DFT results

Q: What does RPBE on rescaled r2SCAN geometries give for an unsupported (100) film with a thickness of 3.01 nm, made of W (tungsten) (space group Im-3m) (19-atomic-layer-thick film)?
A: The electronic density of states at the Fermi energy, N(EF) is 0.644 states/(eV atom).

Task: estimate the HSE06 result for F on the As site in cubic indium(III) arsenide (space group F-43m) (charge state 0, optimized geometry with off-center F, similar to an interstitial-vacancy complex) (remark: rough, as a distortion around the defect is nearly unstable).
Answer: k_stretch(F–In) for the 2 nearest In neighbouring F or its starting site 2.9 eV/Å² and F–In bond-stretching force constant (3rd to 4th closest In atoms among the neighbours of F and of its original site) -0.2 eV/Å²

Q: What does r2SCAN+rVV10 give for a surface O atom (bonded to Si, and to Si of the adsorbate; 0.4 Å below the adsorbate-free surface's top heavy atom) beside reacted SiH4 (split into SiH3 (on O) and H (on Si)) on dried amorphous SiO2, with strained, exposed Si and 1.4 free OH per nm² (coverage 0.69 per nm²) (remark: one small patch, and a learned potential made the glass; the surface is metastable, as it has a lower form; other products may be lower)?
A: The bond length d(O-Si) is 1.62 Å and the surface–adsorbate O–Si bond length is 1.64 Å.

Q: What does PBEsol + Landauer transport give for substitutional Sn on the Ru site at the Σ5(310)[001] symmetric tilt grain boundary of CsCl-type RuAl (solute coverage 1.18 atoms/nm²) (remark: the same calculation in r2SCAN missed its lab check on pure metals' clean boundaries; may not be converged)?
A: The excess specific resistance relative to the clean boundary is -0.020 fΩ m², the specific resistance (resistance × area) is 2.23 fΩ m², the mean electron reflectance is 74.5 % and the G/A (Landauer) is 0.3345 ×10¹⁵ S/m².

Task: estimate the harmonic transition-state theory on optB88-vdW//rev-vdW-DF2 result for the reaction Si3H8* + Cl* → SiH3SiH2SiH2* + HCl* on Ni-terminated δ-Ni2Si(100) (axes b < a < c) (remark: the same calculation in rev-vdW-DF2 missed its lab check on barriers; an adsorbate has partly split; only an estimate, as no saddle converged).
Answer: log10 k_fwd (s⁻¹ per site, unit coverages) at 200 °C 0.0, log10 k_fwd (s⁻¹ per site, unit coverages) at 300 °C 2.3, log10 k_fwd (s⁻¹ per site, unit coverages) at 400 °C 3.9 and log10 of the backward rate constant in site⁻¹ s⁻¹ at 300 °C and unit coverages 6.3

Task: estimate the r2SCAN + Boltzmann transport with a constant mean free path result for Rh2KP2 (space group I4/mmm) (r2SCAN-relaxed structure) (remark: not checked against measurements).
Answer: Δρ⊥/ρ0 (orbital, averaged over three axes, Bλ = 100 T·nm) 0.78 %, Δρ⊥/ρ0 (orbital, averaged over three axes, Bλ = 1000 T·nm) 29 %, orbital contribution to the longitudinal magnetoresistance at Bλ = 100 T nm, averaged over x, y and z 0.34 % and orbital contribution to the longitudinal magnetoresistance at Bλ = 1000 T nm, averaged over x, y and z 14 %

Q: What does r2SCAN+rVV10//rev-vdW-DF2 give for adsorbed Sc(CH3NC(CH3)NCH2) on Al3Sc(111) with mixed Al/Sc termination (remark: the same calculation in rev-vdW-DF2 missed its lab check)?
A: The reaction energy to form it from solid scandium and gaseous CH4, NH3 and H2 is 3.10 eV.

Q: What does r2SCAN-D4/SMD//B3LYP-D4 with no outer waters give for the displacement of one H2O from aqueous [Ga(H2O)6]³⁺ by HPO4²⁻ to form [Ga(H2PO4)(OH)(H2O)4]⁺ (ligand, in any protonation state: phosphate) (remark: the same calculation in ωB97M-V/SMD missed its lab check; the method's mean absolute error on like measurements is 8.8 log units)?
A: The log₁₀ K_bind (25 °C) is 25.2.

Q: What does transition-state theory on r2SCAN-D4//PBE0-D3(BJ) give for the gas-phase reaction Co(EtCp)2 + NH3 → Co(EtCp)(NH2) + EtCpH (remark: not checked against measurements; the saddle lies below the separated products; a ground state's spin is unsure; the products need a change of spin; the barrier from the reactants' complex may be much higher)?
A: The log10 of the pseudo-first-order rate constant in s⁻¹ at 100 Pa of co-reactant and 200 °C is -10.3, the log10 of the pseudo-first-order rate constant in s⁻¹ at 100 Pa of co-reactant and 300 °C is -8.2 and the log10 of the pseudo-first-order rate constant in s⁻¹ at 100 Pa of co-reactant and 400 °C is -6.6.

Q: What does one-shot HSE06 on r2SCAN+rVV10 orbitals and geometries give for a free-standing (111) film of 5 cation layers cut from cubic P-43m ZrO2 (at -1.5% biaxial strain, bare, held to its symmetry) (remark: not checked against measurements; keeps its phase only while its symmetry is held)?
A: The surface energy γ (mean of both faces, relative to the equally strained crystal) is 0.96 J/m2 and the energy relative to the unstrained bulk monoclinic (P21/c) phase is 398.0 meV per cation.

Task: estimate the r2SCAN+rVV10 result for InP (110) surface, bare before adsorption, with 1.4 × 10¹⁴ Cl atoms/cm² adsorbed (periodic surface cell, 1.47 nm² in area).
Answer: average Bader charge, before surface modification, on surface In atoms that receive 1 added Cl 0.87 e, ⟨q_Bader⟩ after modification, surface In coordinated by 1 added Cl 1.13 e, initial mean bond distance to back-bonded P neighbours, intact bonds, for surface In that takes up 1 added Cl 2.512 Å and dbb(In–P), mean over intact back bonds, after modification, surface In bonded to 1 added Cl 2.577 Å

Task: estimate the r2SCAN result for an O atom (bonded to 1 In, 1 Ga and 2 Zn; to 1 In, 1 Ga and 3 Zn without the defect; 3.38 Å from the defect) at an O vacancy (charge 0; the missing O was bonded to 1 In and 2 Ga; nearest metals Ga at 1.6 Å, Ga at 1.6 Å, In at 2.7 Å, Ga at 3.2 Å and Zn at 3.3 Å) in amorphous In-Ga-Zn oxide (In:Ga:Zn = 2:1:2) (remark: such values missed their lab check; a learned potential made the glass).
Answer: ¹⁷O quadrupolar coupling constant C_Q 2.65 MHz and quadrupole asymmetry parameter η 0.48

Task: estimate the r2SCAN result for He bound to the Cu vacancy in CuAl2 (copper dialuminide) (space group I4/mcm) (remark: not checked against measurements).
Answer: log10 of the vacancy concentration per host atom required to trap 50% of the He at 100 °C -9.6, log10 of the vacancy concentration per host atom required to trap 50% of the He at 400 °C -6.0 and log10 of the vacancy concentration per host atom required to trap 50% of the He at 800 °C -4.3

Task: estimate the transition-state theory on r2SCAN+rVV10 result for the reaction Hf(NMe2)4 → C8H23HfN4* + H* (by C-H scission; Hf(NMe2)4 = tetrakis(dimethylamido)hafnium) at a full inhibitor layer of ethanethiol (bound by EtSH → C2H5S* + ½ H2; 6.1 per nm²), less one molecule per cell, on bare copper(111) (10 Pa gas pressure, 1.48 nm² cell) (remark: not checked against measurements; an unconfirmed saddle; with estimated vibrations).
Answer: kB T² d ln k/dT for the reaction from the adsorbed state at 250 °C 1.31 eV, log10(ν / s⁻¹) of the reaction out of the adsorbed state at 250 °C 9.9, log10(k/s⁻¹) from the adsorbed state at 250 °C -2.7 and lg of the reactive collision probability at the surface at 250 °C -15.4

Task: estimate the vdW-DF2 result for pyrrole adsorbed on Co(0001), with a full layer of H in fcc hollows (coverage 1.19 per nm², intact) (remark: not checked against measurements).
Answer: adsorption energy E_ads (negative = exothermic) -0.42 eV

Q: What does r2SCAN give for substitutional N at the O site in low-density amorphous InGaZnO4 (ρ = 4.75 g/cm³) (charge +1, as N bonded to an O, with O bonded to Ga at 1.85 Å, and N bonded to Ga at 1.90 Å, In at 2.13 Å, In at 2.34 Å) (remark: a learned potential made the glass)?
A: The O–N bond length is 1.454 Å, the highest harmonic wavenumber of the defect with the host atoms frozen is 894 cm⁻¹, the q_Bader of that O is -0.81 e and the q_Bader of that N is -0.87 e.

Task: estimate the rev-vdW-DF2 result for the dissociation of adsorbed MoHO2I into adsorbed MoO2I and H on Mo(110) (remark: this method puts whole depositions too far uphill; a bond is so stretched that an adsorbate may be little more than its pieces).
Answer: reaction energy for separately adsorbed reactants and products -0.26 eV

Task: estimate the HSE06 on r2SCAN+rVV10 geometries result for Pca2₁ ZrO2 with 3.12% Ca on cation sites, compensated by vacancies on 1.56% of O sites (+1% biaxial strain relative to the polar phase's (001) plane, lowest-energy orientation for this phase, one Zr31CaO63 SQS cell) (remark: not checked against measurements).
Answer: energy above the polar Pca2_1 film -6.0 meV per formula unit

Q: What does r2SCAN+rVV10 give for the reaction Cl* + Ge2H6 → H* + GeH2(GeH3)Cl on Si(100)-(2×1) with two Cl per dimer, one on each dimer atom (1.18 nm² of surface per supercell) (remark: this method missed its lab check on barriers)?
A: The energy barrier with respect to the adsorbed state is 1.57 eV and the apparent barrier (transition state vs. separated reactants) is 1.33 eV.

Q: What does HSE06+rVV10 on r2SCAN+rVV10 geometries give for single Na atom on free-standing ML 1T-PtS2 with a top-bottom S vacancy pair at the shortest possible separation (remark: not checked against measurements; the empty opening is metastable)?
A: The energy barrier for passing through the monolayer from the landing site is 2.46 eV.

Q: What does ωB97X-D3(BJ) give for gaseous Co(iPr-amd)⁻ (quartet, anion of: (N,N'-diisopropylacetamidinato)cobalt) (remark: a ground state's spin is unsure)?
A: The min. Co-N distance (centre to ligand) is 2.062 Å, the maximum centre-to-ligand Co–N distance is 2.217 Å and the angle N-Co-N is 62 degrees.

Task: estimate the PBE0-D3(BJ)//ωB97X-D3(BJ) result for dissociative attachment (e + SeCl → Se⁻ + Cl, gas phase) (remark: not checked against measurements).
Answer: thermochemical onset at 0 K 0.82 eV

Q: What does optB88-vdW//rev-vdW-DF2 give for the dissociation of adsorbed CH2C(O)CHC(CH2)O into adsorbed CH2C(O)CHC(CH)O and H on O-precovered Ru(0001) (3.9 O atoms per nm²) (slab area 1.02 × 10⁻¹⁴ cm² per cell) (remark: the same calculation in rev-vdW-DF2 missed its lab check on clean surfaces' barriers; the layer rearranges into a higher form than its reference, and a lower one may exist)?
A: The forward activation barrier from the adsorbed reactant is 1.44 eV, the reverse activation barrier from the separately adsorbed products is 0.28 eV and the change in apparent activation energy relative to the clean surface, both measured from the gas phase is 0.79 eV.

Q: What does rev-vdW-DF2 give for a single Si atom adsorbed on the pristine β-Mo2N(001) surface?
A: The distance to the closest Mo atom at the energetically most favorable site is 2.53 Å, the height h at the preferred adsorption site, above the top atom of the clean surface is 1.18 Å, the Bader partial charge at the energetically preferred site is -0.30 e and the Hirshfeld spin moment (absolute value) of the adsorbed atom at its global-minimum adsorption site is 0.00 μB.